trigonal CF2Sc2 (P-3m1)
functional: PBEsol
bulk modulus: 52 GPa

V2C (P-31m)
functional: PET-OMAD-S (machine-learned potential)
bulk modulus: 232 GPa

orthorhombic As3Sc4Te (Cmmm)
functional: HSE06
bulk modulus: 88 GPa

NbRhPb (F-43m)
functional: SevenNet-l3i5+D3(BJ) (machine-learned potential)
bulk modulus: 137 GPa

AgCu2Zn4 (I4/mmm)
functional: PET-OMAD-S (machine-learned potential)
bulk modulus: 109 GPa

MoPd3 (P63/mmc)
functional: PET-OMat-S (machine-learned potential)
bulk modulus: 212 GPa

tetragonal Cd2HgTe4Zn (P-4m2)
functional: Stillinger-Weber (force field)
bulk modulus: 45 GPa

cubic Cu3V (Fm-3m)
functional: MACE-MPA-0 (machine-learned potential)
bulk modulus: 136 GPa

Zr3SSeTe4 (P3m1)
functional: r2SCAN+rVV10
bulk modulus: 30 GPa

hexagonal Co3Ta4 (P6/mmm)
functional: PET-OMat-S (machine-learned potential)
bulk modulus: 204 GPa

Te (R-3)
functional: r2SCAN
bulk modulus: 12 GPa
measured: Te (P3121): bulk modulus = 23 GPa (298 K, isothermal)

Ca6HfS8 (Fm-3m)
functional: MACE-MPA-0 (machine-learned potential)
bulk modulus: 51 GPa

monoclinic BiS6SbY2 (Pm)
functional: PET-OMAD-S (machine-learned potential)
bulk modulus: 61 GPa

cubic BiInNb6 (Pm-3)
functional: PBEsol
bulk modulus: 169 GPa

YMoO4 (C2/c)
functional: MACE-MPA-0 (machine-learned potential)
bulk modulus: 144 GPa

trigonal Cu3HfTi2 (P-3m1)
functional: PET-OMat-S (machine-learned potential)
bulk modulus: 122 GPa

trigonal GaOPSr (P3m1)
functional: PBEsol
bulk modulus: 74 GPa

cubic Br6Fr2InTl (Fm-3m)
functional: PBEsol+D3(BJ)-ATM+SOC
bulk modulus: 22 GPa

tetragonal BPSi2 (I-42d)
functional: PET-OMAD-S (machine-learned potential)
bulk modulus: 118 GPa

orthorhombic Ga4In2La2PdPt (C222)
functional: PBEsol
bulk modulus: 96 GPa

trigonal Se6SnTaTi (P3m1)
functional: rVV10
bulk modulus: 39 GPa

rhombohedral Ba2GeLi3 (R-3m)
functional: r2SCAN
remark: doubtful: it relaxed to a cell whose proportions differ from the given one's by over 8%
bulk modulus: 17 GPa

trigonal C3GeMoTi (P3m1)
functional: PET-OMat-S (machine-learned potential)
bulk modulus: 162 GPa

orthorhombic Ag4AsBiK2 (Pmm2)
functional: PET-MAD-S 1.6 (machine-learned potential)
bulk modulus: 21 GPa